{"formula": "CsCl-type RuSi", "sg": "Pm-3m", "case": "Na on the Si site, 1 in 16", "xc": "MS-PBEl", "remark": "doubtful", "density of states within about 0.4 eV of the Fermi level [states/eV per atom]": 0.221}